Calculated properties

Crystal & Space group & System & Method & Remark & Result \\
\hline
Lu2C & R-3m, rhombohedral & - & GGA-PBEsol & - & single-crystal elastic constant C13 24.05 GPa; single-crystal elastic constant C33 128.9 GPa; single-crystal elastic constant C44 19.43 GPa; Hill-averaged Poisson ratio 0.276; polycrystalline longitudinal elastic wave velocity vl 3.545 km s⁻¹; transverse sound velocity vt of the polycrystalline aggregate 1.971 km s⁻¹ \\
NbLiCl6 & R-3, rhombohedral & - & vdW-DF-cx & - & single-crystal elastic constant C13 11.83 GPa; single-crystal elastic constant C33 46.47 GPa; single-crystal elastic constant C44 15.48 GPa; Hill-averaged Poisson ratio 0.222; polycrystalline longitudinal elastic wave velocity vl 3.766 km s⁻¹; transverse sound velocity vt of the polycrystalline aggregate 2.252 km s⁻¹ \\
AlHgZr2 & P4/mmm, tetragonal & - & SOGGA & - & single-crystal elastic constant C13 96.90 GPa; single-crystal elastic constant C33 164.7 GPa; single-crystal elastic constant C44 90.94 GPa; Hill-averaged Poisson ratio 0.311; polycrystalline longitudinal elastic wave velocity vl 4.567 km s⁻¹; transverse sound velocity vt of the polycrystalline aggregate 2.391 km s⁻¹ \\
Ni7Zr & P-6m2, hexagonal & - & GGA-PBEsol & - & single-crystal elastic constant C13 141.9 GPa; single-crystal elastic constant C33 347.6 GPa; single-crystal elastic constant C44 60.88 GPa; highest spin magnetic moment among all atomic sites 0.293 μB; Hill-averaged Poisson ratio 0.349; polycrystalline longitudinal elastic wave velocity vl 5.704 km s⁻¹ \\
SnSSe & P63mc, hexagonal & - & r²SCAN+rVV10 & - & single-crystal elastic constant C13 12.29 GPa; single-crystal elastic constant C33 29.14 GPa; single-crystal elastic constant C44 10.60 GPa; Hill-averaged Poisson ratio 0.235 \\
ZnCdSr2O2Se2 & P3m1, trigonal & keeping the Sr2CdZnO2S2 lattice & r2SCAN meta-GGA & - & single-crystal elastic constant C13 62.07 GPa; single-crystal elastic constant C33 101.3 GPa; single-crystal elastic constant C44 33.37 GPa; Hill-averaged Poisson ratio 0.341; polycrystalline longitudinal elastic wave velocity vl 4.694 km s⁻¹; transverse sound velocity vt of the polycrystalline aggregate 2.307 km s⁻¹ \\
Ga4Fe5Mn & P4/mmm, tetragonal & - & GGA-PBEsol & - & single-crystal elastic constant C13 165.6 GPa; single-crystal elastic constant C33 281.6 GPa; single-crystal elastic constant C44 146.0 GPa; highest spin magnetic moment among all atomic sites 2.021 μB; Hill-averaged Poisson ratio 0.296; polycrystalline longitudinal elastic wave velocity vl 6.108 km s⁻¹ \\
SrBa4O5 & I4/m, tetragonal & - & GGA-PBEsol & - & single-crystal elastic constant C13 48.65 GPa; single-crystal elastic constant C33 139.0 GPa; single-crystal elastic constant C44 36.56 GPa; Hill-averaged Poisson ratio 0.284; polycrystalline longitudinal elastic wave velocity vl 4.698 km s⁻¹; transverse sound velocity vt of the polycrystalline aggregate 2.580 km s⁻¹ \\
ZnRu2W & P4/mmm, tetragonal & - & HSE12 & - & single-crystal elastic constant C13 160.7 GPa; single-crystal elastic constant C33 343.3 GPa; single-crystal elastic constant C44 122.2 GPa; Hill-averaged Poisson ratio 0.295; polycrystalline longitudinal elastic wave velocity vl 5.499 km s⁻¹; transverse sound velocity vt of the polycrystalline aggregate 2.964 km s⁻¹ \\
Co4MnGe6 & I-42m, tetragonal & - & r2SCAN meta-GGA & - & single-crystal elastic constant C13 89.94 GPa; single-crystal elastic constant C33 267.8 GPa; single-crystal elastic constant C44 85.67 GPa; highest spin magnetic moment among all atomic sites 4.363 μB; Hill-averaged Poisson ratio 0.286; polycrystalline longitudinal elastic wave velocity vl 5.646 km s⁻¹ \\
Al2Fe5Cr & I4/mmm, tetragonal & - & r2SCAN meta-GGA & doubtful: it relaxed to a cell whose proportions differ from the given one's by over 8% & single-crystal elastic constant C13 103.0 GPa; single-crystal elastic constant C33 250.9 GPa; single-crystal elastic constant C44 103.4 GPa; highest spin magnetic moment among all atomic sites 2.737 μB; Hill-averaged Poisson ratio 0.314; polycrystalline longitudinal elastic wave velocity vl 6.056 km s⁻¹ \\
ZnPt4Mn & P4/mmm, tetragonal & - & GGA-PBEsol & not the ground state & single-crystal elastic constant C13 178.8 GPa; single-crystal elastic constant C33 276.8 GPa; single-crystal elastic constant C44 92.20 GPa; highest spin magnetic moment among all atomic sites 3.558 μB; Hill-averaged Poisson ratio 0.347; polycrystalline longitudinal elastic wave velocity vl 4.280 km s⁻¹ \\
Ag2Hg5V & I4/mmm, tetragonal & - & GGA-PBEsol & - & single-crystal elastic constant C13 81.64 GPa; single-crystal elastic constant C33 104.2 GPa; single-crystal elastic constant C44 28.47 GPa; highest spin magnetic moment among all atomic sites 2.718 μB; Hill-averaged Poisson ratio 0.395; polycrystalline longitudinal elastic wave velocity vl 2.900 km s⁻¹ \\
BAl2P2As & P3m1 & - & r2SCAN meta-GGA & - & single-crystal elastic constant C13 44.07 GPa; single-crystal elastic constant C33 245.6 GPa; single-crystal elastic constant C44 48.19 GPa; Hill-averaged Poisson ratio 0.242; calculated Vickers hardness (empirical relation) 9.148 GPa; polycrystalline longitudinal elastic wave velocity vl 7.643 km s⁻¹ \\
Fr3HF2 & P-3m1, trigonal & - & r2SCAN meta-GGA & - & single-crystal elastic constant C13 13.65 GPa; single-crystal elastic constant C33 26.43 GPa; single-crystal elastic constant C44 11.95 GPa; Hill-averaged Poisson ratio 0.287; polycrystalline longitudinal elastic wave velocity vl 2.159 km s⁻¹; transverse sound velocity vt of the polycrystalline aggregate 1.180 km s⁻¹ \\
GaNbMnC & P-6m2, hexagonal & - & r2SCAN meta-GGA & - & single-crystal elastic constant C13 93.18 GPa; single-crystal elastic constant C33 259.0 GPa; single-crystal elastic constant C44 117.1 GPa; highest spin magnetic moment among all atomic sites 3.006 μB; Hill-averaged Poisson ratio 0.215; polycrystalline longitudinal elastic wave velocity vl 6.288 km s⁻¹ \\
ZnNi2Hf & P4/mmm, tetragonal & - & DFT-LDA & - & single-crystal elastic constant C13 166.5 GPa; single-crystal elastic constant C33 274.5 GPa; single-crystal elastic constant C44 67.49 GPa; Hill-averaged Poisson ratio 0.362; polycrystalline longitudinal elastic wave velocity vl 4.830 km s⁻¹; transverse sound velocity vt of the polycrystalline aggregate 2.246 km s⁻¹ \\
Mn2Ir3Ge & P-3m1 & at 6 GPa & HSE06 hybrid DFT & - & single-crystal elastic constant C13 156.2 GPa; single-crystal elastic constant C33 437.1 GPa; single-crystal elastic constant C44 94.50 GPa; highest spin magnetic moment among all atomic sites 4.103 μB; Hill-averaged Poisson ratio 0.319; polycrystalline longitudinal elastic wave velocity vl 5.065 km s⁻¹ \\
TaTi3 & I4/mmm & - & GGA-PBEsol & - & single-crystal elastic constant C13 135.3 GPa; single-crystal elastic constant C33 141.1 GPa; single-crystal elastic constant C44 70.76 GPa; Hill-averaged Poisson ratio 0.415 \\
Gd3Si2 & P4/mbm, tetragonal & - & GGA-PBEsol & - & single-crystal elastic constant C13 48.75 GPa; single-crystal elastic constant C33 97.61 GPa; single-crystal elastic constant C44 57.87 GPa; highest spin magnetic moment among all atomic sites 7.154 μB; Hill-averaged Poisson ratio 0.239; polycrystalline longitudinal elastic wave velocity vl 4.256 km s⁻¹ \\
CrTi3Te6 & R-3, rhombohedral & - & r2SCAN meta-GGA & - & single-crystal elastic constant C13 25.12 GPa; single-crystal elastic constant C33 64.40 GPa; single-crystal elastic constant C44 27.94 GPa; highest spin magnetic moment among all atomic sites 3.738 μB; Hill-averaged Poisson ratio 0.227; polycrystalline longitudinal elastic wave velocity vl 3.642 km s⁻¹ \\
NiRhCo4 & P-6m2, hexagonal & - & r²SCAN+rVV10 & - & single-crystal elastic constant C13 136.4 GPa; single-crystal elastic constant C33 433.2 GPa; single-crystal elastic constant C44 98.96 GPa; highest spin magnetic moment among all atomic sites 1.980 μB; orbital contribution to the magnetic moment of the most magnetic element 0.076 μB; Hill-averaged Poisson ratio 0.305 \\
MgLi2PbS4 & I-42m & - & PBEsol+D3(BJ) & - & single-crystal elastic constant C13 34.89 GPa; single-crystal elastic constant C33 44.01 GPa; single-crystal elastic constant C44 19.35 GPa; Hill-averaged Poisson ratio 0.352; polycrystalline longitudinal elastic wave velocity vl 4.084 km s⁻¹; transverse sound velocity vt of the polycrystalline aggregate 1.954 km s⁻¹ \\
Ga2NiCo2PtFe2 & P-4m2, tetragonal & - & GGA-PBEsol & - & single-crystal elastic constant C13 182.6 GPa; single-crystal elastic constant C33 275.3 GPa; single-crystal elastic constant C44 107.0 GPa; highest spin magnetic moment among all atomic sites 2.754 μB; Hill-averaged Poisson ratio 0.327; polycrystalline longitudinal elastic wave velocity vl 5.421 km s⁻¹ \\